Task: estimate the B3LYP-D4/C-PCM with no outer waters result for the [Ga(C2H3N)(H2O)5]3+ cation in aqueous media (octahedral, singlet, ligand bound by 1 N; ligand, in any protonation state: acetonitrile).
Answer: bond length between Ga and the ligand N atom 1.999 angstrom, minimum Ga–O(H2O) bond distance 1.999 angstrom and longest Ga–water bond distance 2.009 angstrom

Q: What does DFT-HSE06 give for N on O's site in amorphous In-Ga oxide (In:Ga = 1:1) (mean over 9 sites with 1 In + 2 Ga around the defect's anion, Fermi level at the conduction band minimum, against ½N2 and ½O2) (remark: a learned potential made the glass; not checked against measurements, and a related check on crystals missed; a single hole may be bound too weakly)?
A: The E^f (q = 0) is 4.67 eV.